Calculated properties

Ta at the Σ9 symmetric tilt grain boundary with [1-10] tilt axis and (114) habit plane in fcc Cu, solute coverage of one atom per 1.08 nm² / RPBE (remark: only its sign in r2SCAN was checked against measurements) / Δ(2γ_int) per solute atom in the Rice-Wang model, solute in the as-cleaved position (negative = embrittling): 0.62 eV